Computed values

We ran r2SCAN molecular dynamics on the recoil ejection of SiF from the surface of H-capped Si(110) (one H per first-layer Si) functionalized with 2.4 F per nm² by displacement of H (kick along the outward normal to the group SiF as a whole, which has 3 Si-Si bonds to the surface and whose Si lies 1.31 Å below the highest atom, 1.25 nm² cell at 0 K, one trajectory after a recoil of 10.07 eV) and found that its PE gain (t = 92.09 fs) is 7.33 eV and its PE gain (t = 119.09 fs) is 7.67 eV. We ran r2SCAN molecular dynamics on the recoil ejection of S from the surface of monoclinic HfO2(-111) with oxygen replaced by sulfur at 3.1 per nm², starting from the clean surface (kick along the outward normal to the S atom, which has 2 S-Hf bonds to the surface and is outermost, 1.31 nm² cell at 0 K, one trajectory after a recoil of 7.964 eV) and found that its PE gain (t = 95.75 fs) is 6.74 eV. We ran r2SCAN molecular dynamics on one impact of a neutral 50 eV Ar atom on β-Si3N4(0001) with 6.0 NH2 and 6.0 NH per nm² after 6.0 NH2 per nm² were exchanged for Cl (incident along the normal, aimed at a point 0.1 Å from the highest Si atom, on a line that passes 1.00 Å from Cl 1.7 Å above the top and 0.10 Å from Si 0.1 Å below the top, slab at 0 K, depths below the host's highest atom, negative above it) (remark: one trajectory, not a mean) and found that its PE gain (t = 32.1 fs) is 13.48 eV, its PE gain (t = 72.7 fs) is 28.57 eV, its PE gain (t = 125.9 fs) is 21.29 eV, its PE gain (t = 191.3 fs) is 19.41 eV, its PE gain (t = 238.8 fs) is 16.46 eV and its PE gain (t = 279.9 fs) is 16.91 eV.